Calculated properties

Crystal; Symmetry; Theory; Result
Li4MnNb2WO12; P1, No. 1; r2SCAN+U; "hole mass (at 15° from [1−10]) 2.9 m_e; hole mass (at 18° from [110]) 5.2 m_e; hole mass (normal to the ab plane) 38 m_e"
Y2RuIr; P4/mmm, No. 123; r2SCAN meta-GGA; "elastic constant (C11) 203 GPa; elastic constant (C12) 97.7 GPa; elastic constant (C13) 91.5 GPa; elastic constant (C33) 208 GPa; elastic constant (C44) 53.7 GPa; elastic constant (C66) 68.4 GPa"
Cu2CoBr6; Ibam; r2SCAN+U+rVV10; "electrons per atom (filled shells, Cu 3d) 9.5; band centre from the valence band top (filled shells, Cu 3d) -3.39 eV; electrons per atom (filled shells, Co 3d) 7.3; band centre from the valence band top (filled shells, Co 3d) -3.55 eV; electrons per atom (filled shells, Br 4p) 5.5; band centre from the valence band top (filled shells, Br 4p) -1.95 eV"
TlIn4Cl5; I4/m; HSE06 hybrid DFT; "calculated least direct gap 1.98 eV; calculated band gap with spin-orbit coupling 1.91 eV; calculated least direct gap with spin-orbit coupling 1.91 eV"
La2ScCrSe6; P2_1/c, No. 14; r2SCAN meta-GGA; site moments (Cr) 2.88 μB
FeRhIr2; I4/mmm, No. 139; r2SCAN meta-GGA; formation energy -0.09 eV/atom
Au8Zn; I4/mmm, No. 139; r2SCAN meta-GGA; "states at the Fermi level per eV per atom of its element (Au 5d) 0.098; states at the Fermi level per eV per atom of its element (Zn 3d) 0.004"
C15H16AgN3O3S; P-1, No. 2; r2SCAN+rVV10; "bulk over shear modulus 3.55; longitudinal sound speed 3.34 km/s; transverse sound speed 1.51 km/s; mean sound speed 1.71 km/s; Debye temperature 237 K; minimum lattice thermal conductivity 0.77 W/(m K)"
SrLaAgTe3; Cmcm, No. 63; r2SCAN+rVV10; "mean Bader basin volume (Ag) 23.0 Å³; mean Bader basin volume (Sr) 21.2 Å³; mean Bader basin volume (La) 22.9 Å³; mean Bader basin volume (Te) 43.0 Å³"
Ag4Mo2O9; P-1; HSE06 hybrid DFT; calculated band gap 0.00 eV
RbSO2Br; Pmmn, No. 59; r2SCAN+rVV10; "shear modulus 5.6 GPa; Young's modulus 15.0 GPa; Poisson ratio 0.34; density 3.25 g/cm³; hydrostatic bulk modulus 15.6 GPa; universal anisotropy index 5.4"
HfZrAu6; Pmm2, No. 25; r2SCAN meta-GGA; "interband ε2 (3 eV) 11; interband ε2 (5 eV) 13"
PaSn2Br8; C2/m; r2SCAN+rVV10 shifted to the HSE06 gap; "refractive index at long wavelengths 1.99; electronic permittivity 3.94; refractive index at 589 nm 2.04; birefringence at long wavelengths 0.135; birefringence at 589 nm 0.153; Abbe number 24"
Tm; R-3m; r2SCAN meta-GGA; "interband ε2 (0.5 eV) 48; interband ε2 (0.75 eV) 33; interband ε2 (1 eV) 25; interband ε2 (1.25 eV) 23; interband ε2 (1.5 eV) 24; interband ε2 (2 eV) 19"
VNi2Pd6; C2/m, No. 12; r2SCAN meta-GGA; "log moment slope with log volume 3.16; hydrostatic bulk modulus 176 GPa"
Rb2N2F; C2/m, No. 12; r2SCAN shifted to the HSE06 gap; "refractive index at 589 nm (at 25° from a) 0.80; refractive index at 589 nm (perpendicular to the ab plane) 1.61; refractive index at 589 nm (at 25° from b) 3.64"
Sr2(AsO4)Br; Pbcm; r2SCAN meta-GGA; "electrons per atom (filled shells, As 4s) 0.5; band centre from the valence band top (filled shells, As 4s) -7.97 eV; electrons per atom (filled shells, As 4p) 1.2; band centre from the valence band top (filled shells, As 4p) -4.54 eV; electrons per atom (filled shells, O 2p) 5.1; band centre from the valence band top (filled shells, O 2p) -2.23 eV"
Ba3Au2Al2; Immm, No. 71; r2SCAN meta-GGA; "nearest neighbours (Au–Al) 2.59 Å; nearest neighbours (Ba–Au) 3.37 Å"
HfIrGe; Pnma, No. 62; r2SCAN meta-GGA; mean interband ε2 from 800 to 2500 nm 18
Ba2SrAl; P4/mmm, No. 123; r2SCAN meta-GGA; bulk modulus 14 GPa
LaCu2Sn2; C2/m, No. 12; r2SCAN meta-GGA; resistivity times mean free path along worst axis 25.3 ×10⁻¹⁶ Ω m²
Si; P2_1/m, No. 11; r2SCAN meta-GGA; nearest neighbours (Si–Si) 2.28 Å
BaSrPdGa; R3m, No. 160; r2SCAN+rVV10; "site moments (Pd) 0.07 μB; site moments (Ga) 0.06 μB"
AmAgZnP2; P3m1; r2SCAN meta-GGA; "colour CIELAB (L*) 65; colour CIELAB (a*) -4; colour CIELAB (b*) -2; colour CIELAB (C*) 4"